First-principles data

Task: estimate the r2SCAN+SOC result for TaCuLi2S4 in Pmn2_1.
Answer: energy separation of the spin-split valence bands 47 meV, α (VB spin splitting) 0.22 eV Å, spin splitting of the conduction band 6 meV and conduction-band spin-splitting coefficient α 0.16 eV Å

Q: What does DFT-r2SCAN give for LaMoMnSi2 in I-4m2?
A: The magnetization M is 0.42 μB per atom.

Q: What does DFT-r2SCAN give for AuTaTi2C in P4/mmm?
A: The worst-axis resistivity scaling figure of merit ρ_0 × λ is 19.5 ×10⁻¹⁶ Ω m² and the current spin polarisation P is -9 %.

Task: estimate the DFT-r2SCAN result for Ga3NiY in Pnma.
Answer: EFG tensor eigenvalue V_zz for Y 3.53 ×10²¹ V/m², Y quadrupolar asymmetry parameter η_Q 0.94, EFG tensor eigenvalue V_zz for Ni 1.13 ×10²¹ V/m², Ni quadrupolar asymmetry parameter η_Q 1, size of the Ni NMR quadrupolar coupling C_Q 4.41 MHz and highest NQR transition frequency for Ni 2.55 MHz

Q: What does DFT-r2SCAN give for Al2PrSi2 in P-3m1?
A: The average Pr Bader charge is 1.44 e, the average Al Bader charge is 1.78 e and the average Si Bader charge is -2.50 e.

Q: What does DFT-r2SCAN give for RuLaBN in P4/nmm?
A: The plasma energy ħω_p is 4.66 eV, the r.m.s. Fermi speed is 5.14 ×10⁵ m/s, the figure of merit ρ_0λ is 12.5 ×10⁻¹⁶ Ω m², the minimum plasma energy ħω_p is 1.72 eV, the maximum plasma frequency is 5.57 eV and the ρ_0λ along the best axis is 8.79 ×10⁻¹⁶ Ω m².

Q: What does DFT-r2SCAN give for Pd4InGa3 in R3?
A: The incompressibility is 137 GPa.

Task: estimate the DFT-r2SCAN result for Mg10TiSnO20B4 in C2/m.
Answer: VB1–VB2 splitting 0.00 eV

Task: estimate the r2SCAN+rVV10 result for I-WCu2Se4.
Answer: electron effective mass m* 1.70 m_e

Task: estimate the DFT-r2SCAN result for Yb2Pd3AuSi4 in P-4m2.
Answer: ΔH_f -0.80 eV per atom

Task: estimate the r2SCAN+rVV10 result for Y4S3 in R-3m.
Answer: worst-axis resistivity scaling figure of merit ρ_0 × λ 52.4 ×10⁻¹⁶ Ω m²

Q: What does r2SCAN+U give for MgNiW2O8 in P1?
A: The size of the spin moment per nickel atom with spin-orbit interaction included is 1.71 μ_B.

Q: What does DFT-r2SCAN give for AlAu6MgBa2 in R-3m?
A: The worst-axis resistivity scaling figure of merit ρ_0 × λ is 53.3 ×10⁻¹⁶ Ω m².

Task: estimate the DFT-r2SCAN result for ordered Y3PSe1.5S0.5 in C2/m.
Answer: interband ε_2 at 3 eV 3.4 and interband ε_2 at 5 eV 7.6

Q: What does DFT-r2SCAN give for Zn3BaGe2 in C2/m?
A: The 4p orbital population per Ge atom (occupied states) is 4.0 and the centre of gravity of the occupied Ge 4p states with respect to the Fermi energy is -2.97 eV.

Q: What does DFT-r2SCAN give for Pd3La2Si2 in C2/m?
A: The incompressibility is 96 GPa.